First-principles data

According to SCAN, Ga₂AlP₂Sb in I4̄m2 (at 1.5 GPa) has a volume of 22.4 Å³/atom.